Computed values

Crystal, Case, Method, Result
aqueous-phase [Si(C6H5O2)2(OH)2], "tetrahedral, singlet, ligand bound by 2 phenolic O, protonated at phenolic O ×2; ligand, in any protonation state: catecholate", B3LYP-D4/C-PCM with 12 explicit outer waters, mean bond length from Si to the ligand's phenolic O 1.644 Å; mean bond length from Si to hydroxide 1.622 Å; number of hydrogen bonds donated to the outer waters 4; number of hydrogen bonds accepted from the outer waters 5
aqueous-phase [Si(C6H5O)(OH)3], "tetrahedral, singlet, ligand bound by 1 phenolic O; ligand, in any protonation state: phenolate", B3LYP-D4/C-PCM with 12 explicit outer waters, mean bond length from Si to the ligand's phenolic O 1.643 Å; mean bond length from Si to hydroxide 1.632 Å; number of hydrogen bonds donated to the outer waters 3; number of hydrogen bonds accepted from the outer waters 4
aqueous-phase [Si(C9H6NO)(OH)3], "trigonal bipyramidal, singlet, ligand bound by 1 phenolic O and 1 ring N; ligand, in any protonation state: 8-hydroxyquinolinate", B3LYP-D4/C-PCM with 12 explicit outer waters, mean bond length from Si to the ligand's phenolic O 1.728 Å; mean bond length from Si to the ligand's ring N 2.025 Å; mean bond length from Si to hydroxide 1.678 Å; number of hydrogen bonds donated to the outer waters 3; number of hydrogen bonds accepted from the outer waters 4